Simulation summary

| crystal | space group | system | method | remark | result |
|---|---|---|---|---|---|
| niobium nitride (NbN) | P6̄m2, hexagonal | neutral vacant nitrogen site (Va(N)), N chemical potential set to that of the pure element | RPBE on rescaled r²SCAN geometries | not checked against measurements | formation energy 3.76 eV |
| beta-Si₃N₄ | - | selenium replacing nitrogen (Se(N)), N 2c site on the threefold axis, +1 charge state, free-carrier scattering neglected, defect concentration 1 × 10²⁰ cm⁻³ | PBEsol (partly with r²SCAN force constants) + T-matrix and Boltzmann transport | the same calculation in r2SCAN missed its lab check on dopants that give free carriers; the defect's scattering is probably a little low; this method makes the pure crystal's conductivity far too high | κ_L (⊥ c, 300 K) 52.5 W m⁻¹ K⁻¹; phonon thermal conductivity parallel to the c-axis at T = 300 K 110 W m⁻¹ K⁻¹ |
| W(110) (clean surface) | - | reaction Hf(NMe2)4 → C8H23HfN4* + H* (by C-H scission; Hf(NMe2)4 = tetrakis(dimethylamido)hafnium) at a full inhibitor layer of butylphosphonic acid (bound by BuPO3H2 → PC4H10O3* + ½ H2; 5.4 per nm²), lateral cell area: 1.48 nm² | r²SCAN+rVV10 | not checked against measurements; a structure isn't fully relaxed; from a constrained structure, not a true saddle | energy of the transition state with respect to the separated reactants 7.52 eV; activation barrier from the adsorbed state 8.22 eV; inhibitor-induced shift in transition-state energy (inhibited minus uninhibited surface, each at its best site) 11.14 eV |
| 2D MoS₂ (one monolayer thick) after uptake of 2.9 O atoms per nm² | - | removal of one surface atom as SO(g), lateral cell area of 1.40 nm² | HSE06//r²SCAN+rVV10 | not checked against measurements; an upper bound; this coverage is unstable against its neighbours, or a lower structure was missed | energy of removal at the most favourable site found, using surface ligands where any are needed 3.38 eV |